rutile MoO2 [P42/mnm], (001) surface, 5.4 Å film | LDA | near-Fermi-level density of states (DOS, window half-width ≈ 0.2 eV): 0.260 states/eV per atom
GaAl4P3As2 [Imm2], (100) surface, 4.0 Å film | PBE | surface formation energy: 0.6 J/m^2
wurtzite copper iodide, (10$\bar{1}$0) surface plane, 14.5 Å film | PBEsol | mean nearest-neighbour distance: 2.547 angstrom | extent of the slab's atomic coordinates along the surface normal: 12.41 angstrom | shortest interatomic distance: 2.481 angstrom
Cd5S4Se [R3m], (11-20) surface, 6.3 Å film | HSE06@PBE | computed band gap E$_g$: 2.5 eV
monoclinic ordered SnS$_{1.5}$Se$_{0.5}$ [No. 11] | r2SCAN (remark: doubtful: it includes the strain energy of another functional's geometry) | E$_{form}$: -0.5 eV per atom
rhombohedral AgAu [No. 166], (11$\bar{2}$0) surface plane, 5.8 Å film | PBEsol (remark: doubtful) | near-Fermi-level density of states (DOS, window half-width ≈ 0.2 eV): 0.408 states/eV per atom
ε-titanium monoxide, (10$\bar{1}$0) surface plane, 15.6 Å film | LDA | near-Fermi-level density of states (DOS, window half-width ≈ 0.2 eV): 0.432 states/eV per atom
TaZrCN [P4/mmm], (110) surface, 4.5 Å film | PBEsol | near-Fermi-level density of states (DOS, window half-width ≈ 0.2 eV): 0.468 states/eV per atom
orthorhombic ordered PbZr$_{0.5}$Ti$_{0.5}$O$_3$ [No. 25] | PBE | a-axis lattice constant: 4.022 angstrom | cell length b: 7.965 angstrom | cell length c: 4.501 angstrom
rhombohedral NbVC$_2$ [No. 166], Vac$_\text{Nb}$ (q = 0) defect, 28-atom cell, from the pure elements | PBE (remark: doubtful: it includes the strain energy of another functional's geometry) | defect formation energy: 4.2 eV
MnFePtCo [P4mm], (110) surface, 6.1 Å film | r2SCAN (remark: doubtful: it includes the strain energy of another functional's geometry) | surface formation energy: 2.1 J/m^2
BaSn5 [P6/mmm], (11-20) surface, 10.7 Å film | r2SCAN | mean nearest-neighbour distance: 3.108 angstrom | extent of the slab's atomic coordinates along the surface normal: 8.233 angstrom | shortest interatomic distance: 2.921 angstrom
orthorhombic tungsten ditelluride, 2D sheet, 2 layers | PBE+D3(BJ) | cleavage energy: 0.6 J/m^2
trigonal Sc$_2$GaN$_3$ [No. 156], V$_\text{Sc}$ (q = 0) defect (site 3 of 4), 36-atom cell, from the pure elements | PBE | defect formation energy: 9.8 eV
Ti4C3N [R-3m], O substituting for N, 1 in 4 | SevenNet-l3i5 (machine-learned potential) | energy of substitution: -2.1 eV
orthorhombic ordered Cd$_{0.25}$Mg$_{0.75}$Se$_{0.5}$Te$_{0.5}$ [No. 35] | PET-OMAD-S+D3(BJ) (machine-learned potential) | V/N: 29 Å³ per atom
titanium dioxide(B) [No. 12], (110) surface plane, 3.6 Å film | PBEsol | computed band gap E$_g$: 3.2 eV [experiment: TiO2 (TiO2 (B), C2/m): band gap = 3.0 eV (n-type)]
orthorhombic In$_5$NP$_3$As [No. 44], (010) surface plane, 4.1 Å film | HSE06 | computed band gap E$_g$: 1.2 eV
c-boron phosphide, (110) surface plane, 16.0 Å film | rev-vdW-DF2 (remark: doubtful: it includes the strain energy of another functional's geometry) | surface formation energy: 2.2 J/m^2
corundum-type In2O3 [R-3c], Ga substituting for In, 1 in 12 | r2SCAN | energy of substitution: -0.2 eV
trigonal Pt$_3$SSe$_5$ [No. 157], 2D sheet, 1 layer | PBE (remark: doubtful) | E$_{vac}$ − E$_{CBM}$: 4.4 eV
Pb2CGe [R3m], (11-20) surface, 4.1 Å film | PBE | computed band gap E$_g$: 0.5 eV
orthorhombic barium iodide (BaI$_2$) [No. 62] | PET-OMAD-S (machine-learned potential) | E$_{form}$: -2.0 eV per atom [experiment: formation enthalpy = -605 kJ/mol (298 K)]
Co3B [Pnma], (010) surface, 9.8 Å film | SevenNet-l3i5 (machine-learned potential) | surface formation energy: 2.9 J/m^2
orthorhombic ordered Sn$_{0.5}$Si$_{0.5}$O$_2$ [No. 20] | PBEsol (remark: doubtful) | orientationally averaged effective hole mass (harmonic average): 4.035 m_0
cubic barium magnesium rhenium oxide (Ba$_2$MgReO$_6$) [No. 225], V$_\text{O}$ (q = 0) defect, 30-atom cell | PBE | total spin moment per cell: 4.988 μ_B | largest local spin magnetic moment μ$_{spin}$: 1.517 μ_B
monoclinic Al$_6$WTi [No. 12], C$_\text{i}$ (q = 0) defect, 24-atom cell, from the pure elements | PBE | defect formation energy: 1.3 eV
trigonal Al$_{10}$CrW [No. 149] | PBEsol | near-Fermi-level density of states (DOS, window half-width ≈ 0.4 eV): 0.250 states/eV per atom
4H-Ge [P63/mmc], (0001) surface, 13.3 Å film, hydrogen-capped | rSCAN | computed lowest direct bandgap: 0.553 eV
PtBaSi, (001) slab, about 10 Å thick (on the ordered crystal's own axes), with Ge for the outermost Pt | PBEsol | mean nearest-neighbour distance: 2.634 angstrom | geometric thickness (center to center of the outermost atoms): 8.805 angstrom | separation between a replacement atom and the closest atom in the rest of the thin film: 2.366 angstrom
orthorhombic Si$_2$CGe [No. 25], V$_\text{Ge}$ (q = 0) defect, 32-atom cell | LDA | near-Fermi-level density of states (DOS, window half-width ≈ 0.4 eV): 0.185 states/eV per atom
rhombohedral Sc$_2$Se$_2$Te [No. 166], 2D sheet, 3 layers | rev-vdW-DF2 | ionization potential: 5.8 eV